r²SCAN predicts that InNb6Sb (space group Pm-3) has a B0 of 169 GPa.